Calculations on NbWGe2Si2 (No. 12) (at 2.5 GPa) with LDA yield a DOS near E_F (about ±0.2 eV) of 0.260 states/eV per atom.